Relaxed structures from a DFT study of a Ge vacancy near the interface of SiO2 on Ge(001)

They can include metastable forms and reference structures, such as a clean host or a free molecule. Learned potentials proposed many of the starting structures, and made any amorphous part.

A periodic cell (Ge95H4O71Si30), relaxed in HSE06:
200
Lattice="11.3532 0 0 0 11.3532 0 -0.0758 -0.4005 28.642" pbc="T T T"
O 11.32 5.698 0.382
O 5.634 11.212 0.378
Ge 9.836 10.114 0.628
Ge 6.924 6.862 0.794
Ge 10.264 4.377 0.889
Ge 4.503 10.039 1.045
Ge 6.681 1.111 1.052
Ge 1.999 1.84 1.103
Ge 3.646 3.681 1.055
Ge 1.132 6.788 1.137
Ge 8.418 5.458 2.155
Ge 11.168 8.573 2.151
Ge 0.05 2.733 2.291
Ge 5.644 8.326 2.313
Ge 8.437 11.267 2.263
Ge 5.449 2.712 2.383
Ge 2.702 5.461 2.426
Ge 2.849 11.282 2.369
Ge 9.808 7.014 3.574
Ge 1.324 9.83 3.647
Ge 9.894 1.32 3.652
Ge 7.018 4.103 3.662
Ge 4.182 6.935 3.709
Ge 7.089 9.768 3.709
Ge 4.209 1.254 3.89
Ge 1.317 4.104 3.877
Ge 8.455 2.708 5.088
Ge 5.63 5.536 5.111
Ge 11.21 5.606 5.102
Ge 2.737 8.382 5.082
Ge 8.469 8.353 5.127
Ge 11.288 11.239 5.1
Ge 2.764 2.685 5.247
Ge 5.667 11.166 5.18
Ge 7.076 1.279 6.549
Ge 9.83 4.159 6.528
Ge 1.325 6.967 6.53
Ge 7.031 6.953 6.541
Ge 4.167 9.771 6.537
Ge 9.882 9.792 6.524
Ge 1.325 1.262 6.591
Ge 4.222 4.135 6.568
Ge 11.255 2.724 7.947
Ge 5.59 8.351 7.946
Ge 5.648 2.708 7.96
Ge 2.761 5.541 7.956
Ge 8.429 5.544 7.985
Ge 11.28 8.379 7.964
Ge 2.764 11.197 7.978
Ge 8.466 11.198 7.965
Ge 4.216 1.288 9.352
Ge 9.868 1.29 9.365
Ge 1.349 4.097 9.381
Ge 7.042 4.124 9.415
Ge 4.191 6.946 9.38
Ge 9.855 6.96 9.402
Ge 1.335 9.777 9.385
Ge 6.996 9.783 9.36
Ge 11.323 -0.09 10.793
Ge 2.775 2.642 10.809
Ge 8.456 2.665 10.81
Ge 5.582 5.524 10.823
Ge 11.305 5.529 10.805
Ge 2.816 8.422 10.789
Ge 8.405 8.397 10.809
Ge 5.571 11.194 10.803
Ge 6.998 1.267 12.212
Ge 4.212 4.046 12.23
Ge 9.949 4.02 12.199
Ge 1.429 6.959 12.161
Ge 6.931 7.025 12.232
Ge 9.821 9.888 12.164
Ge 1.6 1.02 12.277
Ge 3.945 10.042 12.271
Ge 11.243 8.386 13.421
Ge 8.386 5.445 13.539
Ge 2.802 5.508 13.597
Ge 8.385 -0.134 13.681
Ge 5.517 2.526 13.69
Ge 0.111 2.57 13.683
Ge 5.46 8.548 13.719
Ge 9.908 6.862 14.769
Ge 3.876 1.052 14.914
Ge 6.97 4.039 14.955
Ge 9.784 1.377 15.068
Ge 1.436 4.106 15.092
Ge 4.095 7.003 15.091
Ge 6.967 9.86 15.201
Ge 0.84 9.422 15.444
Ge 0.336 6.003 16.198
Ge 8.77 8.455 16.185
Ge 3.241 2.974 16.338
Ge 5.506 5.388 16.339
Ge 8.72 3.141 16.388
O 10.306 9.456 16.435
Ge 5.452 0.003 16.546
H 9.803 4.212 16.503
Ge 2.161 7.671 16.48
Ge 10.971 -0.167 16.56
O 4.251 4.315 16.972
O 6.629 1.007 17.422
O 6.617 5.831 17.673
O 10.817 5.941 17.759
O 8.412 7.821 17.785
O 2.524 2.371 17.865
H 2.474 7.959 17.944
O 4.6 10.464 17.862
O 8.392 2.739 18.087
O 5.838 8.205 18.148
O 11.163 0.038 18.286
Si 7.071 7.191 18.433
Si 7.072 1.975 18.628
O 1.346 4.563 18.739
O 5.921 3.023 19.017
Si 5.189 9.437 18.961
Si 2.266 3.306 19.142
Si 0.156 5.558 19.165
O 8.905 10.542 19.381
Si 10.495 10.737 19.614
O 3.601 3.926 19.777
O 0.77 6.885 19.858
O 4.075 8.833 19.95
O 11.062 9.263 19.907
O 6.335 10.103 19.865
O 7.356 1.161 19.988
O 7.386 7.055 20.034
O 10.456 4.834 20.128
Si 5.137 3.798 20.17
O 1.569 2.454 20.328
Si 7.619 10.955 20.269
O 5.67 5.289 20.386
Si 0.501 8.184 20.774
O 10.806 0.35 20.859
Si 6.949 5.917 21.114
O 9.561 2.623 21.286
Si 9.605 4.235 21.349
O 8.115 4.818 21.257
Si 3.412 8.391 21.346
O 1.874 8.875 21.277
O 3.371 6.771 21.503
O 5.248 3.093 21.624
O 7.909 10.707 21.828
Si 1.641 2.916 21.88
O 1.681 4.56 21.875
Si 10.457 1.46 21.974
O 11.084 7.681 22.111
Si 2.673 5.699 22.506
O 0.414 2.164 22.596
O 6.526 6.403 22.612
O 4.19 9.098 22.577
O 2.955 2.433 22.662
O 10.33 4.624 22.744
Si 4.291 3.303 22.912
Si 8.198 0.103 23.228
O 9.686 0.718 23.187
O 3.87 4.847 23.194
O 7.174 1.329 23.444
O 1.776 6.592 23.512
O 4.871 0.146 23.571
Si 0.374 7.415 23.581
Si 4.355 10.009 23.905
O 8.341 5.369 24.134
Si 7.073 6.337 24.147
O 5.071 2.72 24.176
Si 9.923 5.165 24.203
O 0.623 8.857 24.245
Si 5.785 1.282 24.259
O 7.966 10.388 24.411
O 10.693 6.558 24.467
O 7.541 7.824 24.525
O 2.912 10.183 24.59
O 5.49 9.382 24.886
Si 7.087 9.242 25.13
Si 1.638 9.513 25.301
O 10.218 4.143 25.421
O 6.138 5.745 25.354
O 6.072 1.022 25.835
O 8.283 2.453 26.08
O 2.21 8.333 26.246
O 0.816 10.595 26.188
Si 9.191 3.697 26.593
H 9.618 7.888 26.635
O 7.482 9.254 26.706
Si 6.86 2.08 26.775
O 6.001 3.471 26.835
Si 6.532 5.004 26.764
O 8.159 4.93 26.921
Si 8.641 8.496 27.563
Si 2.435 8.356 27.837
Si 0.813 10.867 27.788
O 9.925 3.248 27.948
O 1.673 0.848 28.074
O 5.94 5.79 28.057
O 7.178 1.507 28.232
O 3.936 8.797 28.209
H 3.937 3.628 28.261
O 2.051 6.917 28.417
O 10.743 -0.326 28.529
O 1.458 9.516 28.464
O 8.057 7.438 28.615

A periodic cell (Ge95H4O71Si30, charge -1, net moment 1 μB), relaxed in HSE06:
200
Lattice="11.3532 0 0 0 11.3532 0 -0.0758 -0.4005 28.642" pbc="T T T"
O 0.004 5.707 0.385
O 5.663 11.215 0.4
Ge 9.845 10.115 0.653
Ge 6.955 6.883 0.799
Ge 10.295 4.39 0.895
Ge 6.712 1.121 1.057
Ge 2.025 1.852 1.118
Ge 3.671 3.695 1.065
Ge 4.531 10.047 1.073
Ge 1.16 6.797 1.154
Ge 8.461 5.491 2.166
Ge 11.199 8.586 2.17
Ge 0.079 2.751 2.311
Ge 5.682 8.339 2.338
Ge 8.465 11.287 2.288
Ge 5.488 2.735 2.383
Ge 2.735 5.476 2.444
Ge 2.884 11.302 2.392
Ge 9.847 7.035 3.605
Ge 9.926 1.34 3.674
Ge 7.054 4.128 3.668
Ge 4.215 6.949 3.732
Ge 7.124 9.786 3.737
Ge 1.357 9.852 3.666
Ge 4.255 1.28 3.906
Ge 1.349 4.125 3.899
Ge 8.488 2.733 5.107
Ge 5.668 5.551 5.131
Ge 11.252 5.633 5.134
Ge 2.776 8.409 5.1
Ge 11.325 11.262 5.123
Ge 8.51 8.378 5.158
Ge 5.709 11.19 5.207
Ge 2.804 2.708 5.263
Ge 9.864 4.181 6.549
Ge 1.364 1.289 6.612
Ge 7.124 1.3 6.583
Ge 4.259 4.154 6.596
Ge 1.367 7.007 6.56
Ge 7.065 6.973 6.562
Ge 4.208 9.795 6.561
Ge 9.929 9.818 6.558
Ge 5.677 2.715 7.993
Ge 11.301 2.759 7.969
Ge 2.812 5.587 7.976
Ge 8.467 5.567 8.004
Ge 5.638 8.38 7.974
Ge 11.329 8.418 8.012
Ge 2.801 11.221 7.998
Ge 8.532 11.231 8.008
Ge 4.245 1.287 9.395
Ge 9.947 1.324 9.419
Ge 7.074 4.141 9.426
Ge 1.389 4.155 9.39
Ge 4.236 6.99 9.418
Ge 9.895 6.982 9.424
Ge 1.388 9.829 9.443
Ge 7.062 9.8 9.388
Ge 2.813 2.709 10.803
Ge 8.487 2.692 10.826
Ge -0.007 5.57 10.836
Ge 5.636 5.553 10.839
Ge 2.845 8.447 10.844
Ge 8.478 8.421 10.85
Ge 5.618 11.182 10.833
Ge 0.053 -0.042 10.892
Ge 7.033 1.274 12.209
Ge 4.248 4.087 12.227
Ge 9.949 4.078 12.208
Ge 1.41 7.037 12.221
Ge 9.903 9.893 12.224
Ge 7.015 7.01 12.251
Ge 1.608 1.255 12.389
Ge 4.101 9.952 12.361
Ge 2.81 5.532 13.582
Ge 8.469 5.499 13.599
Ge 0.08 8.594 13.603
Ge 8.43 -0.105 13.684
Ge 5.519 2.52 13.668
Ge -0.001 2.644 13.738
Ge 5.525 8.411 13.753
Ge 3.715 0.925 14.704
Ge 9.961 7.026 14.777
Ge 7.066 3.98 14.936
Ge 1.331 4.229 15.057
Ge 4.104 6.926 15.148
Ge 6.971 9.827 15.129
Ge 1.662 9.957 15.086
Ge 9.919 1.204 15.159
Ge 3.023 2.881 16.217
Ge 0.372 6.195 16.221
Ge 5.487 5.217 16.293
Ge 8.683 8.462 16.254
Ge 5.325 -0.126 16.414
Ge 8.786 2.986 16.371
Ge 2.191 7.892 16.377
Ge 11.107 10.79 16.499
H 9.822 4.08 16.635
O 4.294 3.996 16.755
O 9.894 9.558 16.871
O 6.215 1.167 17.243
O 8.188 7.616 17.713
O 2.411 2.33 17.807
O 6.428 5.607 17.766
O 10.826 6.027 17.762
O 4.565 10.355 17.791
H 2.531 8.036 17.863
O 8.289 2.518 18.013
O 5.607 7.976 18.125
O -0.041 -0.057 18.206
Si 6.884 7.014 18.422
Si 6.877 1.924 18.507
O 1.187 4.462 18.778
Si 5.139 9.316 18.886
O 5.928 3.098 19.037
Si 2.218 3.272 19.096
Si 0.091 5.568 19.173
O 8.937 10.639 19.324
Si 10.541 10.738 19.506
O 3.561 4.014 19.564
O 6.439 9.856 19.656
O 7.066 1.003 19.813
O 0.756 6.855 19.906
O 11.003 9.246 19.925
O 7.254 6.96 20.023
O 4.04 8.9 19.982
Si 5.028 3.79 20.141
O 10.321 4.908 20.115
Si 7.573 10.872 20.131
O 1.713 2.395 20.363
O 5.536 5.242 20.564
O 10.859 0.394 20.732
Si 0.464 8.182 20.78
O 9.498 2.619 21.202
Si 6.861 5.886 21.173
Si 9.524 4.231 21.331
O 8.019 4.779 21.322
O 1.833 8.882 21.294
Si 3.374 8.413 21.354
O 4.98 2.965 21.536
O 3.346 6.792 21.502
O 7.79 10.681 21.716
O 1.682 4.549 21.834
Si 10.42 1.45 21.852
Si 1.618 2.903 21.895
O 11.052 7.692 22.131
O 0.33 2.19 22.526
Si 2.655 5.698 22.482
O 4.154 9.101 22.598
O 10.272 4.596 22.728
O 6.504 6.437 22.668
O 2.826 2.448 22.855
Si 4.208 3.279 22.922
O 9.647 0.653 23.03
Si 8.151 0.067 23.101
O 3.854 4.847 23.173
O 7.165 1.316 23.37
O 1.748 6.567 23.502
O 4.851 0.158 23.566
Si 0.357 7.404 23.583
Si 4.341 10.021 23.912
O 5.105 2.74 24.128
Si 5.797 1.291 24.215
Si 9.899 5.147 24.192
O 8.316 5.358 24.166
Si 7.056 6.336 24.196
O 0.627 8.83 24.28
O 7.945 10.36 24.297
O 10.673 6.538 24.458
O 7.536 7.81 24.608
O 2.904 10.196 24.612
O 5.487 9.397 24.886
Si 7.088 9.267 25.114
Si 1.641 9.505 25.323
O 10.218 4.136 25.416
O 6.125 5.737 25.403
O 6.101 1.026 25.788
O 8.307 2.445 26.08
O 0.815 10.582 26.213
O 2.238 8.338 26.269
Si 9.206 3.692 26.6
H 9.64 7.972 26.622
O 7.524 9.37 26.68
Si 6.88 2.062 26.759
O 6.013 3.446 26.84
Si 6.537 4.983 26.799
O 8.165 4.912 26.943
Si 8.644 8.557 27.544
Si 0.829 10.866 27.812
Si 2.466 8.364 27.86
O 9.952 3.255 27.953
O 1.687 0.85 28.09
O 5.947 5.737 28.113
O 7.198 1.47 28.208
O 3.966 8.806 28.233
H 3.945 3.641 28.267
O 2.086 6.924 28.437
O 8.011 7.455 28.514
O 1.487 9.521 28.486
O 10.761 -0.329 28.553

A periodic cell (Ge95H4O71Si30, charge -2), relaxed in HSE06:
200
Lattice="11.3532 0 0 0 11.3532 0 -0.0758 -0.4005 28.642" pbc="T T T"
O 11.333 5.699 0.383
O 5.635 11.215 0.386
Ge 9.834 10.106 0.658
Ge 6.935 6.871 0.799
Ge 10.274 4.38 0.899
Ge 6.689 1.112 1.057
Ge 1.999 1.84 1.112
Ge 3.647 3.682 1.063
Ge 4.51 10.042 1.067
Ge 1.137 6.787 1.155
Ge 8.432 5.472 2.163
Ge 11.176 8.573 2.173
Ge 0.054 2.736 2.307
Ge 5.655 8.33 2.329
Ge 8.44 11.274 2.284
Ge 5.46 2.719 2.384
Ge 2.709 5.461 2.442
Ge 2.853 11.288 2.383
Ge 9.816 7.02 3.598
Ge 9.897 1.328 3.672
Ge 7.024 4.115 3.668
Ge 4.187 6.939 3.725
Ge 1.329 9.839 3.667
Ge 7.094 9.773 3.731
Ge 4.218 1.264 3.899
Ge 1.321 4.108 3.896
Ge 8.456 2.718 5.104
Ge 5.635 5.54 5.128
Ge 11.219 5.614 5.124
Ge 2.744 8.391 5.098
Ge 8.474 8.36 5.149
Ge 11.29 11.246 5.123
Ge 5.67 11.175 5.198
Ge 2.771 2.689 5.262
Ge 9.833 4.167 6.546
Ge 1.329 1.272 6.611
Ge 7.081 1.287 6.57
Ge 4.225 4.139 6.588
Ge 1.331 6.983 6.551
Ge 7.031 6.961 6.562
Ge 4.172 9.78 6.559
Ge 9.883 9.801 6.552
Ge 5.646 2.706 7.983
Ge 11.264 2.74 7.967
Ge 2.771 5.559 7.971
Ge 8.433 5.551 8.002
Ge 5.601 8.366 7.974
Ge 11.283 8.391 7.99
Ge 2.763 11.202 7.998
Ge 8.469 11.211 7.996
Ge 4.215 1.284 9.381
Ge 9.883 1.304 9.392
Ge 1.358 4.124 9.398
Ge 7.042 4.128 9.431
Ge 4.191 6.965 9.405
Ge 9.856 6.965 9.424
Ge 1.332 9.795 9.417
Ge 6.999 9.799 9.403
Ge -0.018 -0.062 10.836
Ge 2.767 2.657 10.814
Ge 8.451 2.671 10.829
Ge 5.591 5.537 10.836
Ge 11.311 5.546 10.833
Ge 2.806 8.427 10.816
Ge 8.431 8.411 10.841
Ge 5.538 11.175 10.853
Ge 6.992 1.261 12.222
Ge 9.938 4.038 12.217
Ge 4.216 4.056 12.231
Ge 1.379 7.017 12.206
Ge 6.946 7.029 12.248
Ge 9.864 9.877 12.207
Ge 1.632 1.056 12.336
Ge 3.883 10.042 12.354
Ge 2.788 5.52 13.572
Ge 8.445 5.51 13.582
Ge 0.042 8.575 13.585
Ge 8.399 -0.124 13.687
Ge 0.054 2.569 13.717
Ge 5.538 2.551 13.706
Ge 5.432 8.491 13.72
Ge 3.813 0.998 14.791
Ge 9.945 7.01 14.762
Ge 7.067 4.023 14.956
Ge 1.654 9.953 15.004
Ge 9.904 1.205 15.141
Ge 1.368 4.172 15.069
Ge 4.09 6.949 15.111
Ge 6.919 9.835 15.145
Ge 3.135 2.916 16.248
Ge 0.368 6.156 16.178
Ge 8.672 8.464 16.22
Ge 5.491 5.286 16.31
Ge 2.157 7.885 16.323
Ge 8.817 3.025 16.361
Ge 5.389 -0.021 16.474
H 9.886 4.104 16.54
Ge 11.105 10.793 16.467
O 9.877 9.575 16.827
O 4.256 4.159 16.869
O 6.506 1.054 17.353
O 8.237 7.637 17.718
O 2.473 2.346 17.823
O 6.416 5.694 17.79
O 10.855 6.017 17.751
H 2.497 8.049 17.809
O 4.572 10.453 17.832
O 8.382 2.672 18.059
O 5.686 8.108 18.136
O 11.294 -0.064 18.192
Si 6.915 7.089 18.429
Si 7.034 1.957 18.57
O 1.283 4.515 18.762
Si 5.15 9.411 18.912
O 5.947 3.049 19.025
Si 2.256 3.283 19.098
Si 0.15 5.583 19.15
O 8.94 10.57 19.343
Si 10.543 10.731 19.5
O 3.595 3.957 19.676
O 6.384 10.01 19.746
O 7.282 1.108 19.922
O 0.8 6.875 19.89
O 11.044 9.256 19.936
O 7.266 7.026 20.039
O 4.052 8.909 19.98
O 10.411 4.905 20.119
Si 5.098 3.766 20.154
Si 7.619 10.915 20.183
O 1.654 2.417 20.334
O 5.606 5.231 20.532
O 10.835 0.395 20.732
Si 0.496 8.183 20.779
O 9.539 2.647 21.222
Si 6.903 5.912 21.156
Si 9.585 4.258 21.326
O 8.092 4.837 21.3
O 1.859 8.876 21.321
Si 3.401 8.409 21.352
O 3.378 6.786 21.495
O 5.118 2.973 21.573
O 1.693 4.552 21.846
O 7.847 10.672 21.763
Si 10.443 1.46 21.861
Si 1.635 2.906 21.871
O 11.079 7.67 22.122
O 0.371 2.174 22.537
Si 2.684 5.693 22.474
O 4.182 9.087 22.603
O 10.316 4.611 22.737
O 6.526 6.434 22.66
O 2.884 2.435 22.768
Si 4.256 3.273 22.904
Si 8.186 0.08 23.138
O 9.673 0.686 23.061
O 3.882 4.835 23.159
O 7.18 1.316 23.398
O 1.786 6.568 23.501
O 4.868 0.148 23.566
Si 0.388 7.397 23.575
Si 4.363 10.01 23.913
Si 5.803 1.282 24.228
O 5.094 2.723 24.15
Si 9.929 5.153 24.198
O 8.347 5.371 24.163
Si 7.082 6.343 24.184
O 0.648 8.833 24.256
O 7.981 10.378 24.343
O 10.712 6.538 24.469
O 7.56 7.82 24.59
O 2.928 10.184 24.62
O 5.512 9.396 24.888
Si 7.112 9.268 25.123
Si 1.652 9.499 25.314
O 10.227 4.134 25.421
O 6.145 5.743 25.387
O 6.1 1.016 25.802
O 8.306 2.441 26.079
O 0.82 10.577 26.197
O 2.227 8.323 26.262
Si 9.207 3.687 26.598
H 9.641 7.952 26.635
O 7.525 9.345 26.694
Si 6.878 2.062 26.763
O 6.015 3.449 26.828
Si 6.541 4.986 26.787
O 8.168 4.91 26.936
Si 8.647 8.536 27.56
Si 0.814 10.857 27.798
Si 2.447 8.352 27.855
O 9.945 3.244 27.952
O 1.667 0.842 28.08
O 5.939 5.741 28.092
O 7.188 1.478 28.215
O 3.946 8.797 28.225
H 3.922 3.63 28.265
O 2.061 6.914 28.433
O 10.739 -0.344 28.527
O 8.012 7.43 28.523
O 1.466 9.51 28.473

A periodic cell (Ge95H4O71Si30, charge -3, net moment 1 μB), relaxed in HSE06:
200
Lattice="11.3532 0 0 0 11.3532 0 -0.0758 -0.4005 28.642" pbc="T T T"
O 11.335 5.701 0.378
O 5.638 11.218 0.382
Ge 9.83 10.108 0.668
Ge 6.938 6.873 0.798
Ge 10.275 4.383 0.899
Ge 6.687 1.116 1.062
Ge 1.995 1.843 1.114
Ge 3.643 3.684 1.066
Ge 4.512 10.046 1.071
Ge 1.137 6.789 1.16
Ge 8.431 5.473 2.166
Ge 11.175 8.576 2.179
Ge 0.052 2.741 2.313
Ge 5.659 8.334 2.332
Ge 8.439 11.281 2.291
Ge 5.457 2.724 2.388
Ge 2.708 5.465 2.448
Ge 2.851 11.291 2.383
Ge 9.814 7.022 3.604
Ge 9.895 1.334 3.683
Ge 7.022 4.118 3.674
Ge 4.189 6.941 3.732
Ge 1.33 9.844 3.671
Ge 7.096 9.777 3.741
Ge 4.214 1.266 3.903
Ge 1.32 4.113 3.904
Ge 8.45 2.722 5.114
Ge 5.633 5.54 5.138
Ge 11.219 5.62 5.135
Ge 2.744 8.396 5.103
Ge 11.293 11.251 5.129
Ge 8.477 8.364 5.16
Ge 5.665 11.177 5.204
Ge 2.768 2.69 5.269
Ge 1.326 1.277 6.624
Ge 7.071 1.289 6.579
Ge 4.221 4.136 6.599
Ge 9.831 4.171 6.553
Ge 1.333 6.993 6.562
Ge 7.029 6.966 6.571
Ge 4.169 9.783 6.57
Ge 9.891 9.806 6.562
Ge 5.628 2.695 8.004
Ge 11.26 2.748 7.978
Ge 2.769 5.562 7.976
Ge 8.43 5.555 8.009
Ge 5.599 8.368 7.982
Ge 11.297 8.407 8.012
Ge 2.76 11.205 8.011
Ge 8.469 11.215 7.993
Ge 4.198 1.274 9.419
Ge 9.879 1.302 9.395
Ge 1.363 4.128 9.409
Ge 7.035 4.125 9.433
Ge 4.183 6.969 9.413
Ge 9.86 6.972 9.428
Ge 7.003 9.808 9.401
Ge 1.343 9.811 9.457
Ge 2.722 2.637 10.843
Ge 8.447 2.675 10.828
Ge 5.587 5.534 10.834
Ge 11.309 5.554 10.836
Ge 2.844 8.448 10.842
Ge 8.43 8.414 10.834
Ge -0.012 -0.021 10.854
Ge 5.536 11.146 10.865
Ge 6.987 1.256 12.214
Ge 4.202 4.049 12.22
Ge 9.92 4.056 12.223
Ge 1.389 7.029 12.2
Ge 6.966 7.008 12.246
Ge 9.862 9.89 12.194
Ge 1.602 1.063 12.432
Ge 3.928 10.027 12.438
Ge 2.784 5.516 13.569
Ge 8.45 5.518 13.565
Ge 0.044 8.592 13.571
Ge 8.393 -0.125 13.684
Ge 0.014 2.605 13.688
Ge 5.535 2.552 13.695
Ge 5.478 8.448 13.688
Ge 3.813 0.98 14.776
Ge 9.952 7.022 14.753
Ge 7.063 4.031 14.944
Ge 1.649 9.986 14.987
Ge 9.897 1.211 15.136
Ge 1.353 4.173 15.066
Ge 4.103 6.944 15.095
Ge 6.926 9.814 15.141
Ge 3.121 2.903 16.225
Ge 0.386 6.172 16.156
Ge 8.684 8.467 16.214
Ge 8.806 3.024 16.346
Ge 5.473 5.274 16.299
Ge 2.173 7.907 16.288
Ge 5.397 -0.032 16.458
H 9.872 4.107 16.534
Ge 11.099 10.796 16.456
O 4.253 4.131 16.867
O 9.888 9.566 16.856
O 6.529 1.015 17.366
O 10.878 6.043 17.744
O 8.237 7.612 17.702
O 2.464 2.338 17.815
O 6.39 5.686 17.792
H 2.508 8.059 17.78
O 4.571 10.453 17.831
O 8.372 2.688 18.055
O 5.695 8.114 18.135
O 11.278 -0.047 18.191
Si 6.912 7.078 18.412
Si 7.041 1.944 18.564
O 1.287 4.515 18.766
Si 5.15 9.413 18.906
O 5.936 3.017 19.026
Si 2.253 3.275 19.085
Si 0.159 5.592 19.137
O 8.936 10.538 19.358
Si 10.539 10.726 19.489
O 3.59 3.94 19.684
O 6.369 10.019 19.762
O 7.309 1.109 19.926
O 0.815 6.87 19.9
O 11.064 9.259 19.929
O 7.26 7.017 20.028
O 4.052 8.901 19.976
Si 5.096 3.747 20.149
O 10.413 4.918 20.108
Si 7.617 10.911 20.186
O 1.645 2.412 20.326
O 5.607 5.21 20.534
O 10.823 0.385 20.733
Si 0.504 8.184 20.776
Si 6.902 5.905 21.144
O 9.548 2.653 21.209
Si 9.592 4.264 21.311
O 8.096 4.837 21.297
Si 3.408 8.403 21.347
O 1.865 8.871 21.334
O 3.385 6.78 21.494
O 5.119 2.96 21.575
O 1.69 4.546 21.844
O 7.838 10.671 21.77
Si 10.44 1.46 21.852
Si 1.631 2.9 21.86
O 11.079 7.677 22.12
O 0.37 2.169 22.532
Si 2.683 5.687 22.466
O 4.192 9.08 22.601
O 10.319 4.613 22.727
O 6.526 6.431 22.651
O 2.879 2.428 22.76
Si 4.251 3.265 22.899
Si 8.182 0.084 23.138
O 9.666 0.698 23.059
O 3.879 4.827 23.156
O 7.175 1.32 23.401
O 1.786 6.564 23.494
O 4.868 0.143 23.568
Si 0.39 7.395 23.569
Si 4.367 10.003 23.91
Si 5.799 1.281 24.231
O 5.081 2.718 24.152
Si 9.93 5.151 24.188
O 8.349 5.372 24.154
Si 7.084 6.345 24.173
O 0.65 8.828 24.258
O 7.983 10.385 24.348
O 10.715 6.534 24.463
O 7.566 7.823 24.576
O 2.932 10.174 24.616
O 5.517 9.392 24.887
Si 7.118 9.267 25.121
Si 1.655 9.494 25.315
O 10.226 4.128 25.41
O 6.149 5.749 25.379
O 6.097 1.018 25.804
O 8.307 2.438 26.078
O 0.826 10.578 26.192
O 2.23 8.32 26.263
Si 9.209 3.686 26.594
H 9.655 7.972 26.636
O 7.528 9.339 26.691
Si 6.878 2.065 26.764
O 6.017 3.453 26.816
Si 6.543 4.99 26.781
O 8.171 4.91 26.923
Si 8.652 8.538 27.565
Si 0.811 10.857 27.795
O 9.95 3.25 27.945
Si 2.449 8.354 27.859
O 1.66 0.845 28.077
O 5.942 5.742 28.085
O 7.184 1.485 28.217
O 3.946 8.802 28.224
H 3.915 3.631 28.266
O 2.063 6.917 28.435
O 10.731 -0.349 28.512
O 8.019 7.411 28.502
O 1.464 9.512 28.468
